Computed values

crystal  symmetry  system  method  remark  result
clean TiN (100) facet  -  reaction butanal → C4H7O* + H* (by C-H scission, with the H going to the surface's N), 1.16 nm² cell  r2SCAN+rVV10  -  H–N separation at the saddle point for the bond that forms 1.33 Å; C–H separation at the saddle point for the bond that breaks 1.43 Å; lower bound on the saddle-point imaginary frequency 1336 cm⁻¹
4H-CSi  P6<sub>3</sub>mc  defect pair of an O interstitial and a substitutional N impurity at the C site, 4H polytype, charge +1, on the C site with 4 Si at 1.88 to 1.90 Å  r²SCAN  such values missed their lab check; the frozen core may make Si's shifts 10 to 20% too large  Si 2p E<sub>B</sub>(defective) − E<sub>B</sub>(pristine) in the initial-state picture for an atom 1.3 Å from the defect centre 1.16 eV; Si 2p E<sub>B</sub>(defective) − E<sub>B</sub>(pristine) in the initial-state picture for an atom 1.8 Å from the defect centre 1.35 eV; average change in silicon 2p binding energy from its perfect-crystal value for 2 atoms 2.6 Å from the defect center (initial-state approximation) 0.86 eV; average change in silicon 2p binding energy from its perfect-crystal value for 2 atoms 3.1 Å from the defect center (initial-state approximation) 0.15 eV; Si 2p E<sub>B</sub>(defective) − E<sub>B</sub>(pristine) in the initial-state picture for an atom 3.9 Å from the defect centre 0.23 eV
H-free amorphous silicon oxycarbide with 9 at.% C (Si<sub>42</sub>C<sub>10</sub>O<sub>64</sub> model)  -  reaction Si-O + HCl → Si-Cl + H-O of one molecule with one Si-O bond, at one 1.67 Å bond picked as typical, with the attacked Si bonded to 3 O and 1 C, and the leaving O to 2 Si at an angle of 131° to the bond, in the product  r2SCAN+rVV10  the glass is a bond-switching model  distance of the departing oxygen atom from the attacked silicon atom 3.82 Å; distance from the molecule-derived Cl to the attacked Si site 2.03 Å; separation of the migrating hydrogen from the molecule-derived chlorine 2.11 Å; leaving O–transferred H separation 0.96 Å
rutile GeO<sub>2</sub>  P4<sub>2</sub>/mnm  vacant Ge site, charge -2, spin 1, about Ci symmetry, nucleus: Ge with 6 O at 1.85 to 1.90 Å, 1.9 Å from the atom with the most spin, mean of 2 alike  DD-PBE0 on HSE06 geometries  the isotropic part lacks core polarization  ⁷³Ge Fermi contact hyperfine interaction 5.81 MHz; ⁷³Ge dipolar hyperfine constant T (A∥ = a<sub>iso</sub> + 2T) -0.12 MHz
amorphous Si3N4 with 4.3 NH2 and 4.3 NH per nm²  -  etch step (*N)3Si(NH2) + H2O(g) → (*N)2Si(NH2)(OH) + *NH (H2O breaking the Si-N back bond), at the Si that starts bonded to N at 1.73, N at 1.73, N at 1.79 and N at 1.79 Å, whose 1.79 Å bond breaks, 1.16 nm² cell  RPBE//r2SCAN+rVV10  not checked against measurements; its edge-sharing tetrahedra may be unusually reactive; one patch of a glass that a learned potential made; one site of one small amorphous model; the surface is metastable, as it has a lower form  E<sub>rxn</sub> (product minus isolated reactants) -0.97 eV
gaseous nBu  -  name: butyl radical  CCSD(T)//ωB97X-D3(BJ)  not checked against measurements; the ion is at best metastable  anion VDE 0.43 eV
gaseous AlEtCl2⁻  -  doublet, anion of: dichloro(ethyl)aluminium  ωB97X-D3(BJ)  -  zero-point vibrational energy 1.830 eV
aqueous reaction H2O2 + [Si(OH)3(OAl(OH)3)]⁻ → [Al(OH)3(OOH)]⁻ + Si(OH)4  -  undissociated molecules at 1 mol/L in pure water, no explicit solvent  r2SCAN-D4/SMD//B3LYP-D4  checked against only a few measurements  free energy of reaction ΔG<sub>r</sub> (T = 25 °C) 28.8 kJ mol⁻¹
AlPt  P2<sub>1</sub>3  freestanding [110]-oriented nanowire, 0.61 nm in diameter,, 14 atoms per repeat, as Al7Pt7, 300 K, current along the wire  PBEsol on rescaled r2SCAN geometries  not checked against measurements; partly reconstructed from the ideal cut  ballistic conductance 2.41 G₀; G<sub>ballistic</sub>/A 0.636 ×10¹⁵ S/m²; ballistic conductance per unit area relative to bulk 3.14; conductivity relative to bulk at the same constant relaxation time 2.86
ordered Hf<sub>0.5</sub>Zr<sub>0.5</sub>O<sub>2</sub>  Pc  interstitial Ga (Ga<sub>i</sub>) diffusion, an ordered alloy, path: the lowest for long-range travel along one line, charge +1  PBEsol  not checked against measurements  barrier height for migration 1.67 eV
LiO<sub>3</sub>Ta  R3c  LiNbO3-type structure, in tension along [2-1-10], other stresses relaxed  PBEsol  -  true tensile stress at 10% strain 12.0 GPa; true tensile stress at 12.5% strain 11.7 GPa
cleavage of hydrogen from surface-bound CH<sub>2</sub>CH, with C<sub>2</sub>H<sub>2</sub> and H both staying adsorbed, on CoSi<sub>2</sub>(111) terminated by silicon  -  -  harmonic transition-state theory on r2SCAN+rVV10//rev-vdW-DF2  the same calculation in rev-vdW-DF2 missed its lab check on barriers  log10 k<sub>fwd</sub> (s⁻¹) at 200 °C 4.1; log10 k<sub>fwd</sub> (s⁻¹) at 300 °C 5.7; log10 k<sub>fwd</sub> (s⁻¹) at 400 °C 6.8; log10 of the reverse rate constant in s⁻¹ at 300 °C, per site at unit coverages 3.5
diamond cubic Si  Fd-3m  As interstitial, net spin 0 μB at charge +1 and 1 μB at charge 0  HISS  -  offset ΔQ of the potential energy curve minima for charge states +1 and 0 7.53 amu^½ Å; largest atomic displacement between the +1 and 0 charge states 0.69 Å
formation of MoN* and OH* from Mo(OH)N* on the Mo/N-terminated (001) facet of β-phase Mo<sub>2</sub>N  -  -  RPBE//rev-vdW-DF2  this method puts whole depositions too far uphill  reaction energy with each species adsorbed separately 1.12 eV
In-Zn-O in the amorphous phase (In:Zn at. ratio 1:3)  -  O atom (bonded to 1 In and 3 Zn; 3.01 Å from the defect) at an O vacancy holding one H (charge +1; as H on metal; the missing O was bonded to 1 In and 3 Zn; nearest metals Zn at 1.7 Å, In at 2.1 Å, Zn at 2.2 Å, Zn at 2.5 Å and Zn at 3.1 Å)  r²SCAN  such values missed their lab check; a learned potential made the glass  ¹⁷O quadrupolar coupling constant C_Q -1.90 MHz; EFG tensor asymmetry 0.63
the reaction SiCl2OC(CH3)(CHC(CH3)(O))* → acac* + SiCl2* on Co/Si-terminated CoSi(100)  -  acac: acetylacetonate  harmonic transition-state theory on r2SCAN+rVV10//rev-vdW-DF2  the same calculation in rev-vdW-DF2 missed its lab check on barriers; the slab's lower magnetic state isn't used  log10 k<sub>fwd</sub> (s⁻¹) at 200 °C 5.7; log10 k<sub>fwd</sub> (s⁻¹) at 300 °C 7.0; log10 k<sub>fwd</sub> (s⁻¹) at 400 °C 7.9; log10 of the reverse rate constant in s⁻¹ at 300 °C, per site at unit coverages 11.2
Ga<sub>2</sub>O<sub>3</sub> in the amorphous state  -  Ga atom (bonded to 4 O; 3.53 Å from the defect) at an O vacancy (charge +2; the missing O was bonded to 3 Ga; nearest metals Ga at 2.4 Å, Ga at 2.4 Å, Ga at 3.0 Å, Ga at 3.2 Å and Ga at 3.5 Å)  r²SCAN  such values missed their lab check; a learned potential made the glass; includes a lasting rearrangement of the glass  ⁷¹Ga quadrupole coupling constant (C_Q) 14.2 MHz; EFG tensor asymmetry 0.81
gas-phase reaction GeH2Br2 → GeH2Br + Br  -  -  a collision-limit estimate on ωB97M-V//PBE0-D3(BJ)  not checked against measurements  upper limit of log10 k∞ (k∞ in s⁻¹) at 200 °C -18.6; upper limit of log10 k∞ (k∞ in s⁻¹) at 300 °C -12.4; upper limit of log10 k∞ (k∞ in s⁻¹) at 400 °C -8.1
neutral H atom interacting with a neutral Cu atom in vacuum  -  lowest electronic state found, relative to the separate atoms  scalar-relativistic Hartree-Fock  not checked against measurements  energy relative to the separated atoms at R = 0.25 Å 398.3 eV; energy relative to the separated atoms at R = 0.3 Å 254.9 eV; energy relative to the separated atoms at R = 0.35 Å 168.4 eV; energy relative to the separated atoms at R = 0.4 Å 114.6 eV; energy relative to the separated atoms at R = 0.45 Å 80.07 eV; energy relative to the separated atoms at R = 0.5 Å 57.30 eV
OH-terminated SiO<sub>2</sub>(101) (α-cristobalite, single silanols, 4.9 OH nm⁻²)  -  etch step (*O)3Si(CH3) + HCl(g) → (*O)2SiCl(CH3) + *OH (HCl breaking the Si-O back bond), 1.63 nm² cell  HSE06-D3(BJ)//r2SCAN+rVV10 with a ωB97M-V cluster correction  r2SCAN+rVV10 missed its lab check on barriers  activation energy E<sub>a</sub> with respect to the adsorbed reactant state 1.80 eV; transition-state energy relative to the separated reactants 1.35 eV; backward activation energy E<sub>a</sub>,b 1.16 eV
the fcc Ir(111) / 4 atomic planes of rock-salt HfN(001) / fcc Ir(111) junction  -  listed from the bottom up, matched at 5:3:5 surface cells, strained by up to 2.7%, each crystal's close-packed rows turned from the last one's by 14° then 14°, the two leads aligned  LAK + Landauer transport  the same calculation in r2SCAN missed its lab check on sharp joins of pure metals; an idealized interface  AR 29.1 fΩ m²; mean electron reflection probability 98.2 %; Landauer conductance per unit cross-sectional area 0.03369 ×10¹⁵ S/m²
polar orthorhombic (Pca21) Hf<sub>0.5</sub>Zr<sub>0.5</sub>O<sub>2</sub> with Mg on 3.12% of the cation sites and compensating vacancies on 1.56% of the O sites  -  (001) film at -3% biaxial strain, one quasi-random Zr16Hf15MgO63 cell, single domain, axis 1 the long one and 3 along the polarization as counted from fluorite  r²SCAN  not checked against measurements; functionals disagree widely  d33,f (clamped film, out-of-plane) -0.10 pm/V
interstitial O at the coincidence interface of B20 CoSi(001) with TiN(001)  -  most stable site, one solute atom per 0.77 nm², matched at 4:9 surface cells, rotated by 0°, TiN strained by -2.4% and -2.4%  r²SCAN  an idealized interface, with no sites tried inside the TiN; may not be fully relaxed; the host has moments that may be an artifact; the interface was relaxed in a higher electronic state  distance from the O solute to the nearest Si atom 1.78 Å; distance from the O solute to the nearest Co atom 1.99 Å; distance from the O solute to the nearest Ti atom 2.03 Å; Bader partial charge of the O impurity atom -1.61 e; Voronoi volume of the O solute 9.8 Å^3
gaseous MoCp2Br2⁺  -  doublet, cation of: dibromobis(cyclopentadienyl)molybdenum  ωB97X-D3(BJ)  -  length of the shortest bond between central Mo and ligand C 2.314 Å; longest center-to-ligand Mo–C distance 2.365 Å; Mo–Br interatomic distance (central atom to ligand) 2.498 Å; bond angle ∠(Br–Mo–Br) 88 deg; ∠(Br–Mo–Cp_cent) 106 deg; centroid–Mo–centroid angle of the Cp rings 135 deg
clean Co(0001) surface  -  S atom (bonded to 3 Co of the surface) of reacted H2S (split into S (on Co) and 2 × H (on Co)), coverage 1.19 per nm²  RPBE ΔSCF on r2SCAN+rVV10 geometries  not checked against measurements; other products may be lower  ΔBE(S 2p3/2) vs. S bonded to 2 H in gas-phase H<sub>2</sub>S, after adding the work function Φ of the adsorbate-free surface -4.43 eV
single Fe atom on free-standing ML 1H-MoS<sub>2</sub> with one empty S column  -  at the transition state for passing through  r2SCAN+rVV10  -  vertical distance from the sheet midplane 0.00 Å; q<sub>Bader</sub>(Fe) -0.22 e; Hirshfeld-partitioned spin magnetization on Fe 1.79 Bohr magnetons; net spin magnetization 2 Bohr magnetons; minimum Fe–Mo separation 2.11 Å; distortion energy of the sheet 2.89 eV
ThCr2Si2-type SrCo2Si2  I4/mmm  r2SCAN structure  LAK  -  a-axis ρ₀λ figure of merit in the constant-mean-free-path approximation 23.9 ×10⁻¹⁶ Ω m²; c-axis ρ₀λ figure of merit in the constant-mean-free-path approximation 17.7 ×10⁻¹⁶ Ω m²; resistivity-mean free path product ρλ in the constant-λ approximation (from the orientationally averaged conductivity) 21.4 ×10⁻¹⁶ Ω m²
hexagonal close-packed Ti  -  In–vacancy pair moving on the Ti sublattice, path: the lowest for long-range travel within one plane  PBEsol  -  barrier height for migration 0.53 eV
Si-N bond breaking by acid hydrolysis (H<sub>3</sub>O⁺ in water, Si3N4 cluster model Si(NHSiH<sub>3</sub>)<sub>2</sub>(NH<sub>2</sub>)-NHSiH<sub>3</sub>)  -  3 further explicit waters, etchant at 1 mol/L, associative path  ωB97M-V/SMD//B3LYP-D4  this method missed its lab check; the change with temperature is unreliable; ωB97M-V's Si-N barriers are far below those from measured etch rates  maximum Gibbs energy rise from the reactants or any minimum to a later transition state at 80 °C 36.3 kJ mol⁻¹; decadic logarithm of the Eyring–Polanyi rate per bond in s⁻¹ at 80 °C with etchant at 1 mol dm⁻³ 7.5; maximum Gibbs energy rise from the reactants or any minimum to a later transition state at 160 °C 51.1 kJ mol⁻¹; decadic logarithm of the Eyring–Polanyi rate per bond in s⁻¹ at 160 °C with etchant at 1 mol dm⁻³ 6.8
a free-standing (110) film of 6 cation layers cut from α-PbO2-type (Pbcn) SnO2  -  indexed on a 4.7 × 5.7 × 5.2 Å cell, bare  r2SCAN+rVV10  this method missed its lab check  cation layer 1–2 spacing change vs. bulk (layer 1 at surface, avg. of both sides) -0.5 %; cation layer 2–3 spacing change vs. bulk (layer 1 at surface, avg. of both sides) -0.3 %; cation layer 3–4 spacing change vs. bulk (layer 1 at surface, avg. of both sides) -0.1 %
encounter complex of MoO<sub>2</sub>F<sub>2</sub> and SiCl<sub>2</sub> preceding the gas-phase insertion that yields MoO<sub>2</sub>(SiCl<sub>2</sub>F)F  -  singlet  ωB97M-V//ωB97X-D3(BJ)  not checked against measurements  enthalpy relative to the separated reactants at 298 K -45.1 kJ mol⁻¹
one Cu interstitial in carbon-doped oxide (SiCOH) with one in four bridges being CH<sub>2</sub>  -  charge +1, mean over cells  r²SCAN  the glass is a bond-switching model  QTAIM charge of Cu at the transition state of migration 0.74 e; total spin moment at the transition state (TS) of the hop 0 Bohr magnetons; distance from Cu to its nearest atom at the transition state of migration 1.99 Å; strain energy of the glass at the transition state of migration 0.59 eV